compound; symmetry; system; functional; remark; result
Mg3Pt2Rh(10-10); P-3m1; 11.4 Å film; optB88-vdW; -; theoretical band gap Eg 0.0 eV
Pt2AgGe; C2/m; -; HSE06; -; DOS near EF (about ±0.4 eV) 0.245 states/eV per atom
At2Cs2ORb2(100); I4/mmm; 11.3 Å film; r2SCAN+D4; -; E_vac − E_VBM 2.9 eV
Sc3Cu2Al; P4/mmm; neutral Al-on-Cu antisite, 24-atom cell; rev-vdW-DF2; -; DOS near EF (about ±0.4 eV) 0.765 states/eV per atom
S2Se2TaW; Cm; sheet, 3 layers; optB88-vdW; -; theoretical band gap Eg 0.0 eV
TiV2Ir; F-43m; Nb substituting for V (next to 4 Ti and 4 V), 1 in 16; HISS; -; DOS near EF (about ±0.4 eV) 0.683 states/eV per atom
AlC2Cr4In; P-6m2; neutral chromium vacancy (site 2 of 2), 32-atom cell; r2SCAN; doubtful; "DOS near EF (about ±0.4 eV) 0.489 states/eV per atom; spin polarization near EF 27.04 %; total magnetic moment per cell 13.27 μB; largest atomic spin magnetic moment 2.063 μB"
GaKSb4; Pnma; neutral potassium vacancy, 48-atom cell, from the pure elements; PBEsol; -; formation energy E_f 2.0 eV